Simulation summary

CdRuP2 [R3m] by SevenNet-0 (machine-learned potential) (remark: doubtful: it relaxed to a cell whose proportions differ from the given one's by over 8%) -> softest optical mode frequency at q = 0 (negative if unstable) -93.59 cm⁻¹
Ge2Ga2Se5 [P-3m1] by LDA -> softest optical mode frequency at q = 0 (negative if unstable) -57.28 cm⁻¹
ordered Sc0.5Ga0.25Al0.25N [P4/mmm] by PET-OMat-S+D3(BJ) (machine-learned potential) -> softest optical mode frequency at q = 0 (negative if unstable) 116.1 cm⁻¹
HfSTe, free-standing 2D crystal by PBE -> softest optical mode frequency at q = 0 (negative if unstable) 86.10 cm⁻¹
CoCuNiSn [F-43m] by PBEsol -> softest optical mode frequency at q = 0 (negative if unstable) 158.9 cm⁻¹
CaPd2P2 [I4/mmm] by PBEsol -> softest optical mode frequency at q = 0 (negative if unstable) 79.78 cm⁻¹
CaF2 [P42/mnm], at 2.5 GPa by PBEsol -> softest optical mode frequency at q = 0 (negative if unstable) -41.01 cm⁻¹
ordered In0.5Ga0.5AlO3 [R3] by SevenNet-l3i5+D3(BJ) (machine-learned potential) -> softest optical mode frequency at q = 0 (negative if unstable) 164.4 cm⁻¹